| Formula | Space group | System | Method | Result |
|---|---|---|---|---|
| Sc3MgNi4 | R-3m | - | r2SCAN meta-GGA | density ρ 5.39 g/cc; formation energy ΔE<sub>cp</sub> relative to the most competing phases 28 meV per atom; DOS at the Fermi level 0.63 per eV per atom |
| monoclinic Cs<sub>2</sub>K<sub>2</sub>Ge<sub>2</sub>Ta<sub>2</sub>Si<sub>2</sub>O<sub>15</sub> | C2 | - | r2SCAN meta-GGA | net magnetic moment μ 0.0 μB/atom |
| monoclinic Co<sub>3</sub>Ta<sub>2</sub>Te<sub>10</sub> | C2/m | O<sub>i</sub> center | r2SCAN+rVV10 | binding energy of a single interstitial O atom 1.84 eV; relaxation volume of one O interstitial 25.1 Å^3; change in the cell's net magnetic moment due to a single oxygen interstitial 0.00 μ_B |
| monoclinic BiZr<sub>8</sub>Te<sub>15</sub> | Pm | - | r2SCAN meta-GGA | rigidity modulus 15 GPa; tensile modulus 36 GPa |